Computed values

Within DFT (PBEsol), InNaSe$_{2}$ [R$\bar{3}$m, no. 166] (+1.2% [1$\bar{1}$00] uniaxial strain) is found to have a mean transverse strain ε$_{trans}$ of -0.323 %.

Ba$_{2}$F$_{3}$H$_{3}$Na$_{2}$ [P$\bar{4}$m2, no. 115] was studied in DFT (PBEsol), where its lattice parameter a equals 4.187 Å, its unit-cell edge length c equals 8.444 Å, its crystal density equals 4.269 g/cm³, its average distance from each atom to its closest neighbor equals 2.244 Å, its smallest first-neighbour distance of fluorine equals 2.107 Å and its distance from fluorine to the furthest atom in its first coordination sphere equals 2.145 Å.